Computed values

compound & space group & method & remark & highest-frequency Γ mode without LO–TO splitting [cm-1] \\
\hline
Ta8Si & I4/mmm & PET-OMat-S (machine-learned potential) & without LO-TO splitting & 287 \\